formula, space group, functional, result
Au₂PdIn, F4̄3m, r²SCAN, dNN(Au–Au) 2.83 Å; shortest Au–In distance 2.83 Å; shortest Au–Pd distance 2.83 Å
La₃Y₁₃, Amm2, r²SCAN, dNN(Y–Y) 3.57 Å; shortest La–Y distance 3.59 Å
K₃WF₈, Cmc2₁, r2SCAN+U, shortest W–F distance 1.95 Å; shortest K–F distance 2.63 Å
K₃AmF₇, Cm, r²SCAN, shortest Am–F distance 2.18 Å; shortest K–F distance 2.58 Å
CsAgBaBr₄, P2₁/m, r2SCAN+rVV10, shortest Ag–Br distance 2.60 Å; shortest Ba–Br distance 3.22 Å; shortest Cs–Br distance 3.50 Å
YbAc₂Mg, Fm3̄m, r²SCAN, shortest Ac–Mg distance 3.64 Å; shortest Yb–Ac distance 3.64 Å
LaNi2Cu2, I4/mmm, r²SCAN, dNN(Ni–Ni) 2.34 Å; shortest Ni–Cu distance 2.43 Å; shortest La–Ni distance 2.98 Å
MnFeSb, F-43m, r²SCAN, shortest Fe–Sb distance 2.60 Å; shortest Mn–Fe distance 2.60 Å
Fe3PdPt12, P4/mmm, r²SCAN, shortest Fe–Pt distance 2.68 Å; dNN(Pt–Pt) 2.73 Å; shortest Pd–Pt distance 2.76 Å
La6Co2Ga, Immm, r²SCAN, shortest La–Co distance 2.47 Å; shortest Co–Ga distance 2.76 Å; shortest La–Ga distance 3.11 Å
Ba3AuZn3, C2/m, r²SCAN, shortest Au–Zn distance 2.69 Å; dNN(Zn–Zn) 2.79 Å; shortest Ba–Zn distance 3.32 Å
Ag₂Cd₃P₁₀, R3m, r²SCAN, dNN(P–P) 2.19 Å; shortest Ag–P distance 2.47 Å; shortest Cd–P distance 2.63 Å
AgSe₆Br₂, P1̄, r2SCAN+rVV10, dNN(Se–Se) 2.36 Å; shortest Ag–Se distance 2.61 Å; shortest Ag–Br distance 2.65 Å
Ba₂Eu(AsO₄)₂, R3̄m, r²SCAN, shortest As–O distance 1.67 Å; shortest Ba–O distance 2.51 Å; shortest Eu–O distance 2.66 Å
ScTi₂Cu₄, I4/mmm, r²SCAN, dNN(Cu–Cu) 2.56 Å; shortest Ti–Cu distance 2.64 Å; shortest Sc–Cu distance 2.71 Å
Bi2TeS2, R-3m, r2SCAN+rVV10, shortest Bi–S distance 2.75 Å; shortest Bi–Te distance 3.23 Å
TlNd(SeO₄)₂, C2/m, r²SCAN, shortest Se–O distance 1.61 Å; shortest Nd–O distance 2.33 Å; shortest Tl–O distance 2.94 Å
TlInP₂Se₆, P1̄, r2SCAN+rVV10, shortest P–Se distance 2.14 Å; shortest In–Se distance 2.71 Å; shortest Tl–Se distance 3.21 Å
Y4PdO7, P-1, r²SCAN, shortest Pd–O distance 2.02 Å; shortest Y–O distance 2.22 Å
Fr₄AuBr₃, Cmmm, r2SCAN+rVV10, shortest Fr–Au distance 3.64 Å; shortest Fr–Br distance 3.67 Å
C7H6S4, P21/c, r2SCAN+rVV10, shortest C–H distance 1.09 Å; dNN(C–C) 1.37 Å; shortest C–S distance 1.66 Å
YRuB₂, Pnma, r²SCAN, dNN(B–B) 1.75 Å; shortest Ru–B distance 2.23 Å; shortest Y–B distance 2.63 Å
TlHg₂InCl₄, P1, r2SCAN+rVV10, shortest In–Cl distance 2.36 Å; dNN(Hg–Hg) 3.15 Å; shortest Tl–Cl distance 3.19 Å
CaMg₂Cu₄, I4/mcm, r²SCAN, dNN(Cu–Cu) 2.52 Å; shortest Mg–Cu distance 2.60 Å; shortest Ca–Cu distance 3.07 Å